First-principles data

The reaction O-[C6H15Si]* + Hf(NMe2)4 → O-Hf(NMe2)3* + [C6H15Si]NMe2 (Hf(NMe2)4 = tetrakis(dimethylamido)hafnium) at a full inhibitor layer of butyl(dimethylamino)dimethylsilane (bound by SiMe2(nBu)(NMe2) + H* → SiC6H15* + C2H7N; 2.1 per nm²), less one molecule per cell, on amorphous SiO₂ surface bearing 4.1 OH groups per nm² (cell footprint 1.45 nm², gas pressure set to 10 Pa) was studied in transition-state theory on HSE06-D3(BJ)//r2SCAN+rVV10 (remark: not checked against measurements; an unconfirmed saddle; one patch of a glass that a learned potential made; the slab has a lower form; with estimated vibrations), where its log10 of the net rate per site in s⁻¹ at 150 °C, for this reaction in the absence of competing ones equals -18.3, its log10 of the net rate per site in s⁻¹ at 250 °C, for this reaction in the absence of competing ones equals -15.8 and its log10 of the net rate per site in s⁻¹ at 350 °C, for this reaction in the absence of competing ones equals -14.1.